First-principles data

| crystal | method | E_rel (first electron) [eV] | optical trap energy of the first electron [eV] | E_binding [eV] |
|---|---|---|---|---|
| isolated Nb impurity in HfO2 at Δμ(O) = −4.5 eV | VASP (PBEsol, Makov-Payne) | 0.720 | 1.81 | 0.000 |